We ran collision theory for hard spheres 5 Å across on the gas-phase reaction between ScBr3 and SiCl2 yielding the insertion product Sc(SiBrCl2)Br2 (remark: not checked against measurements; no saddle was found, and the real rate may be far lower; may be far slower at low pressure) and found that its base-10 logarithm of an upper limit to the limiting high-pressure rate constant k_∞ in cm³ molecule⁻¹ s⁻¹ at 100 °C is -9.6, its base-10 logarithm of an upper limit to the limiting high-pressure rate constant k_∞ in cm³ molecule⁻¹ s⁻¹ at 200 °C is -9.5, its base-10 logarithm of an upper limit to the limiting high-pressure rate constant k_∞ in cm³ molecule⁻¹ s⁻¹ at 300 °C is -9.5 and its base-10 logarithm of an upper limit to the limiting high-pressure rate constant k_∞ in cm³ molecule⁻¹ s⁻¹ at 400 °C is -9.5. When the gas-phase dissociation ZnEt(OMe) → ZnEt + OCH3 is calculated with ωB97M-V//ωB97X-D3(BJ) (remark: not checked against measurements), the BDE at 0 K is 3.61 eV. We ran CCSD(T)//ωB97X-D3(BJ) on the gas-phase ion-pair dissociation e⁻ + TaBr5 → TaBr4⁺ + Br⁻ + e⁻ (remark: not checked against measurements) and found that its E_th (thermochemical, 0 K) is 6.40 eV. We ran r2SCAN ΔSCF on r2SCAN+rVV10 geometries on a C atom (in CH3; bonded to 3 H, and to 2 Zn of the surface) of the adsorbed product of the step AlMe2* → AlMe* + Me* (earlier: AlMe3 monomer dissociates at its bond to Me) on bare a-InGaZnO4 surface (surface coverage 0.86 nm⁻²) (remark: not checked against measurements; one small patch, and a learned potential made the glass; the product may have lower forms) and found that its C 1s binding energy shift relative to C bonded to 3 H and Al in gas-phase trimethylaluminum is 0.56 eV, its C 1s core-level shift in the initial-state approximation, referenced to C bonded to 3 H and Al in gaseous Al(CH3)3 is 2.16 eV and its final-state (screening) part of the C 1s shift (relative to C bonded to 3 H and Al in gaseous AlMe3) is -1.60 eV. We ran r2SCAN+rVV10 on r2SCAN geometries on cleavage fracture on (11-20) planes in tantalum nitride (TaN) (P-6m2) (WC-type, stepped cleavage, 2.88 × 10.17 Å surface cell) (remark: not checked against measurements; r2SCAN probably overstates the clean faces' magnetism) and found that its relaxed work of separation W_sep for the lowest-energy structure found with r2SCAN (both surfaces combined) is 7.31 J/m². When a substrate-free Hf0.5Zr0.5O2 film with a thickness of 8 cation layers, cut parallel to the (011) plane of the polar Pca21 crystal (P ∥ c, alternating Hf/Zr planes, 1 × (OH⁻ on the P+ face, H⁺ on the P− face) adsorbed per 37 Å²) is calculated with r2SCAN+rVV10 (remark: not checked against measurements; sensitive to the arrangement of H; the k-mesh can miss a band edge), the ionization potential E_vac − E_VBM at the positively polarized surface is 7.03 eV, the IE of the P⁻ face is 5.78 eV, the E_vac − E_CBM at the positive polar face is 3.05 eV, the electron affinity χ of the negatively poled surface is 1.80 eV and the computed bandgap energy (counting any surface states) is 4.0 eV. When a Va_N-Va_B pair in BN (F-43m) (charge +2, spin 1, about C3v symmetry, nucleus: B with 4 N at 1.52 to 1.58 Å, 1.52 Å from the atom with the most spin, mean of 6 alike) is calculated with DD-PBE0 on HSE06 geometries (remark: the sign means little, as η is near 1), the C_Q(¹¹B) is -0.54 MHz. We ran B2GP-PLYP-D3(BJ)//ωB97X-D3(BJ) on the gas-phase dissociative ionization e⁻ + WCp(CO)(NO) → W(CO)(NO)⁺ + Cp + 2 e⁻ (remark: not checked against measurements; the double hybrid and the other functionals disagree; a ground state's spin is unsure) and found that its E_th (thermochemical, 0 K) is 13.44 eV.